1. titanous chloride (No. 190): r2SCAN+rVV10 density 2.85 g/cm³, energy above competing phases 37 meV/atom, cohesive energy 4.16 eV/atom [experiment: TiCl3 (hexagonal): density 2.64 g/cm³ (298 K); TiCl3 (phase not stated): cohesive energy 3.93 eV per atom (heats of formation)]
2. barium lead bismuth oxide Ba₂PbBiO₆ (No. 148): r²SCAN density 8.07 g/cm³, cohesive energy 4.58 eV/atom, states at Fermi level 0.089 per eV per atom
3. caesium chromium triiodide (No. 58): r2SCAN+rVV10 density 4.86 g/cm³, energy above competing phases -3 meV/atom, cohesive energy 2.87 eV/atom
4. Br₆Cs₂GaSb (No. 225): r2SCAN+rVV10 density 4.34 g/cm³, energy above competing phases 112 meV/atom, cohesive energy 2.89 eV/atom
5. ZrVB4 (Cmmm), no spin: r²SCAN density 5.54 g/cm³, cohesive energy 6.69 eV/atom, states at Fermi level 0.235 per eV per atom
6. matlockite-type bismuth(III) oxyiodide: r2SCAN+rVV10 density 7.94 g/cm³, energy above competing phases -45 meV/atom, cohesive energy 3.38 eV/atom [experiment: density 7.92 g/cm³]
7. rubidium nickel chloride Rb₂NiCl₆ (No. 225): PBE density 2.88 g/cm³, cohesive energy 2.86 eV/atom
8. BiCuOSe (P4/nmm): r2SCAN+rVV10 density 8.95 g/cm³, cohesive energy 3.82 eV/atom [experiment: density 8.9 g/cm³ (ZrCuSiAs type, 298 K, theoretical density from lattice parameters)]
9. sodium neptunium oxide Na₅NpO₆ (No. 12): r²SCAN density 4.83 g/cm³, energy above competing phases -40 meV/atom, cohesive energy 4.50 eV/atom
10. cesium cobalt oxide CsCoO₂ (No. 4): r2SCAN+U density 5.15 g/cm³, energy above competing phases 22 meV/atom
11. KI (Fm-3m): r2SCAN+U density 3.09 g/cm³ [experiment: density 3.13 g/cm³ (B1)]
12. gallium molybdenum oxide Ga₃MoO₆ (No. 8): r2SCAN+U density 5.92 g/cm³, energy above competing phases 5 meV/atom